DFT results

Formula & Symmetry & Functional & Net moment [μB per atom] \\
\hline
RbNa2FeO3 & Pnma & r2SCAN meta-GGA & 0.0 \\